First-principles data

T-phase (P42/nmc) ZrO₂ (100) film with 8 layers of metal ions and vacuum on both sides, indices for (a, b, c) = (3.6, 3.6, 5.2) Å, 1 HF(ads) per 37 Å² on each side / PBEsol on r2SCAN+rVV10 geometries (remark: not checked against measurements; rough, as the bare film leaves this phase) / adsorption energy per HF relative to the bare film (negative if favorable) -1.795 eV
a free-standing (111) film of 3 cation layers cut from polar orthorhombic (Pca21) HfO2, polar axis c, with 4 H2O taken up on each face per 45 Å² cell / PBEsol on r2SCAN+rVV10 geometries (remark: the same calculation in r2SCAN+rVV10 missed its lab check; includes the effect of the field from its faces' net charge) / adsorption energy per H₂O relative to the bare film (negative if favorable) -1.179 eV